First-principles data

| formula | space group | case | method | remark | smallest-magnitude principal value of the ¹⁷O hyperfine tensor [MHz] | intermediate-magnitude principal value of the ¹⁷O hyperfine tensor [MHz] | largest-magnitude principal value of the ¹⁷O hyperfine tensor [MHz] | core spin-polarisation contribution to A_iso(¹⁷O) [MHz] |
|---|---|---|---|---|---|---|---|---|
| HfO2 | Pca21 | Sr on Hf's site, charge -1, spin 1/2, about C1 symmetry, nucleus: O with 1 O at 2.07 Å and 4 Hf at 2.18 to 2.32 Å, 2.07 Å from the atom with the most spin | hybrid DFT (HSE06) | this charge is never the stable one; the electron may be partly the host's own | -16.8 | -17.2 | -193 | 49.9 |
| wurtzite ZnO | P63mc | Ni on Zn's site, charge 0, spin 1, about Cs symmetry, nucleus: O with 4 Zn at 1.97 to 1.98 Å, 4.97 Å from the atom with the most spin, mean of 2 alike | hybrid DFT (HSE06) | - | -0.37 | -0.38 | -0.99 | 0.10 |
| monoclinic zirconium dioxide | P2_1/c | Zr-site La next to O-site N (LaZr–NO), charge -1, spin 1/2, on the O site with 4 Zr at a mean 2.21 Å, about C1 symmetry, nucleus: O with 4 Zr at 2.12 to 2.36 Å, 2.6 Å from the atom with the most spin | hybrid DFT (HSE06) | this charge is never the stable one | -8.71 | -8.82 | -25.6 | 4.33 |
| β-gallium(III) oxide | - | Ga-site Fe next to O-site S (FeGa–SO), charge +2, spin 5/2, on the O site with 3 Ga at a mean 1.91 Å and the Ga site with 6 O at a mean 2.00 Å, about C1 symmetry, nucleus: O with 2 Ga at 1.84 to 1.96 Å and 1 Fe at 1.94 Å, 1.94 Å from the atom with the most spin | hybrid DFT (HSE06) | - | -9.96 | -13.0 | -18.9 | 3.85 |
| HZO | Pc | Hf-site Al next to Hf-site Ta (AlHf–TaHf), polar orthorhombic phase, Hf and Zr in alternate (001) planes, charge +1, spin 1/2, about C1 symmetry, nucleus: O with 2 Hf at 2.02 to 2.22 Å and 1 Zr at 2.15 Å, 2.68 Å from the atom with the most spin | hybrid DFT (HSE06) | - | -1.78 | -1.99 | -30.1 | 7.84 |